Compound & Case & Theory & Mean Born effective charge of O (perpendicular to c) [e] & Mean Born effective charge of O (along c) [e] \\
\hline
scandium-doped wurtzite Zn$_{0.67}$Mg$_{0.33}$O (8.33% of the cation sites) with 4.17% compensating cation vacancies & fully relaxed Zn$_{26}$Mg$_{16}$Sc$_{4}$O$_{48}$ supercell, one special quasi-random structure & r²SCAN+rVV10 & -1.98 & -2.08 \\